Computed values

According to SCAN, LiAu (I41/amd) (remark: doubtful: it includes the strain energy of another functional's geometry) has an E − E(CsCl-type) of 43.44 meV per atom.
At the DFT (PBE) level, GaAuSe₂ (I4̄2m, No. 121) shows a cell volume per atom of 33.7 Å³ per atom.